First-principles data

Calculations on tetragonal NiAl$_{4}$(110) (space group No. 139) (7.8 Å film) with LDA yield a surface energy of 1.50 J/m².

With LDA, we obtain for Heusler Zr$_{2}$TiAl(110) (7.2 Å film) (remark: doubtful: it includes the strain energy of another functional's geometry) a surface energy of 1.89 J/m².

Calculations on trigonal SrNi$_{2}$F$_{6}$(11$\bar{2}$0) (space group No. 162) (7.8 Å film) with r²SCAN yield a surface energy of 0.75 J/m².

Calculations on tetragonal Pt$_{7}$ZnSi$_{2}$(100) (space group No. 139) (7.9 Å film) with LDA (remark: doubtful: it includes the strain energy of another functional's geometry) yield a surface energy of 2.33 J/m².

Calculations on trigonal BaRuPtO$_{6}$(11$\bar{2}$0) (space group No. 149) (10.5 Å film) with MACE-MPA-0 (machine-learned potential) yield a surface energy of 0.74 J/m².

With HSE06, we obtain for the (10-10) surface of Y3Pd2Sn3 (space group P-62m) (6.5 Å film) (remark: doubtful: it includes the strain energy of another functional's geometry) a surface energy of 1.34 J/m².

With r²SCAN+SOC, we obtain for the (101) surface of rutile WO2 (space group P42/mnm) (7.1 Å film) a surface energy of 1.68 J/m².

With SevenNet-0 (machine-learned potential), we obtain for M-GdNbO$_{4}$(110) (9.6 Å film) a surface energy of 0.95 J/m².

With GGA-PBEsol, we obtain for the (101) surface of Sr3Al2O6 (space group I4/mmm) (3.7 Å film) a surface energy of 0.97 J/m².

Calculations on the (100) surface of HgTlCl (space group P4/nmm) (8.7 Å film) with r²SCAN+SOC yield a surface energy of 0.21 J/m².

With HSE06, we obtain for the (110) surface of SrCaAuAl (space group Amm2) (10.9 Å film) (remark: doubtful: it includes the strain energy of another functional's geometry) a surface energy of 0.62 J/m².

Calculations on tetragonal KLiZnTe$_{2}$(100) (space group No. 119) (4.3 Å film) with GGA-PBEsol yield a surface energy of 0.28 J/m².

Calculations on orthorhombic CaMg$_{5}$Ga$_{2}$(100) (space group No. 71) (10.1 Å film) with r²SCAN yield a surface energy of 0.82 J/m².

With GGA-PBEsol, we obtain for rhombohedral IrRh$_{2}$Pt(11$\bar{2}$0) (space group No. 166) (5.4 Å film) a surface energy of 2.91 J/m².

Calculations on hexagonal CoCu$_{2}$(11$\bar{2}$0) (space group No. 187) (7.4 Å film) with GGA-PBEsol yield a surface energy of 2.21 J/m².

With HISS, we obtain for the (100) surface of SrMg4Ga2 (space group Cmmm) (4.5 Å film) (remark: doubtful: it includes the strain energy of another functional's geometry) a surface energy of 0.82 J/m².

Calculations on the (100) surface of FeRh2Co (space group I-4m2) (7.3 Å film) with BLYP (remark: doubtful: it includes the strain energy of another functional's geometry) yield a surface energy of 1.73 J/m².

Calculations on rhombohedral Ti$_{3}$W$_{3}$Al$_{2}$(10$\bar{1}$0) (space group No. 155) (8.2 Å film) with HSE06 (remark: doubtful: it includes the strain energy of another functional's geometry) yield a surface energy of 2.40 J/m².

Calculations on the (110) surface of Pb5SnS6 (space group P2/m) (10.8 Å film) with r²SCAN yield a surface energy of 0.36 J/m².

Calculations on monoclinic CdC$_{4}$N$_{2}$H$_{4}$Cl$_{2}$(100) (space group No. 12) (5.8 Å film) with r²SCAN+SOC yield a surface energy of 0.08 J/m².

With CHGNet 0.3.0 (machine-learned potential), we obtain for the (110) surface of In2NAs (space group Pmc21) (16.9 Å film) a surface energy of 0.19 J/m².

With r²SCAN+SOC, we obtain for the (010) surface of Lu2Pt (space group Pnma) (9.2 Å film) (remark: doubtful: it includes the strain energy of another functional's geometry) a surface energy of 1.28 J/m².

Calculations on the (10-10) surface of PtNi5 (space group P-3m1) (6.6 Å film) with MEAM (force field) yield a surface energy of 1.76 J/m².

With MACE-MPA-0 (machine-learned potential), we obtain for the Ir2TbB2(0 1 0) surface (space group Fddd) (4.6-Å-thick slab) a surface energy of 1.79 J/m².